Calculated properties

a free-standing (111) film of 5 cation layers cut from polar orthorhombic (Pca21) HfO2, polar axis c, at +3% biaxial strain, bare
functional: LDA on r2SCAN+rVV10 geometries
remark: not checked against measurements
bulk energy difference ΔE (equally strained parent crystal minus unstrained monoclinic P21/c): 147.5 meV per cation
vacuum-level shift on going from the negatively to the positively polarised face: -0.73 eV

a free-standing (101) film of 8 cation layers cut from polar orthorhombic (Pca21) Hf0.5Zr0.5O2, polar axis c, Hf and Zr in alternate planes, at +3% biaxial strain, bare
functional: HSE06 on r2SCAN+rVV10 geometries
remark: not checked against measurements
bulk energy difference ΔE (equally strained parent crystal minus unstrained monoclinic P21/c): 127.5 meV per cation

isolated slab with 8 metal-atom layers built from bulk ferroelectric Pca21 ZrO₂ in the (101) orientation, polar c axis, -1.5% in-plane biaxial strain, unpassivated, face labels refer to the polarization before relaxation
functional: r2SCAN+rVV10
remark: not checked against measurements
bulk energy difference ΔE (equally strained parent crystal minus unstrained monoclinic P21/c): 53.3 meV per cation